{"formula": "orthorhombic Mo3WC4", "sg": "Imm2", "case": "+1.5% shear strain between [001] and [010]", "xc": "PBEsol", "mean nearest-neighbour (NN) spacing [Å]": 2.168, "min. C–1NN distance [Å]": 2.162, "longest C–X distance (X = first-shell neighbor) [Å]": 2.208}
{"formula": "GaIn3PAs3", "sg": "Amm2", "xc": "PBE", "volume [Å³/atom]": 27.3}
{"formula": "WTe2 (tungsten telluride)", "case": "isolated sheet, +1.6% uniaxial strain in its plane, at right angles to a shortest lattice vector", "xc": "PBE", "ionization potential (IP) [eV]": 4.73}
{"formula": "monoclinic Hf2SiN4", "sg": "Cc", "xc": "PBEsol", "direction-averaged hole mass mh (harmonic mean) [m_0]": 2.358}